Computed values

crystal & symmetry & case & theory & result \\
\hline
calcium nitride Ca$_3$N$_2$ & P$\bar{3}$m1 & (10$\bar{1}$1) facet, 14.8 Å film & r²SCAN+D3(BJ) & ionization energy 2.50 eV \\
manganese nickel fluoride MnNiF$_6$ & R$\bar{3}$ & (11$\bar{2}$0) facet, 12.4 Å film & LDA+U & net magnetic moment 0.62 μB/atom \\
intermetallic TaNi$_5$ & F$\bar{4}$3m & - & r2SCAN meta-GGA & density of states within about 0.4 eV of the Fermi level 0.848 states/eV per atom \\
nickel fluoride NiF$_3$ & R$\bar{3}$ & - & DFT (PBEsol) & volume 10.7 Å³/atom \\
GaTi$_4$C$_2$As (11$\bar{2}$0) surface & P$\bar{6}$m2 & 7.7 Å film & DFT (PBEsol) & density of states within about 0.2 eV of the Fermi level 0.624 states/eV per atom \\
magnesium thallium cobalt fluoride MgTl$_2$CoF$_6$ & Fm$\bar{3}$m & $\mathrm{Fe_{Co}}$ defect, 1 in 4 & PBEsol+DMFT & largest lasting moment of a d shell in the paramagnet 3.909 μB; largest instantaneous moment of a d shell 3.920 μB \\
Zr5C4N & Immm & neutral N-on-C antisite (site 1 of 2), 30-atom cell & DFT-LDA & density of states within about 0.4 eV of the Fermi level 0.188 states/eV per atom \\
ScHfIrCu & F-43m & (110) surface, 9.1 Å film & DFT (PBEsol) & density of states within about 0.2 eV of the Fermi level 0.700 states/eV per atom \\
lead cadmium tin sulfide PbCdSn$_2$S$_4$ & C2/m & - & HSE06 hybrid DFT & calculated band gap 0.78 eV \\
plutonium bromide PuBr$_3$ & Cmcm & - & optPBE-vdW & net magnetic moment 1.25 μB/atom \\
Ti$_4$N$_2$PSb & P$\bar{6}$m2 & $\mathrm{C_{P}}$ defect, 1 in 4 & HSE06 hybrid DFT & density of states within about 0.4 eV of the Fermi level 0.443 states/eV per atom \\
YAsS (010) surface & Pnma & 3.8 Å film & HISS & calculated band gap 1.36 eV \\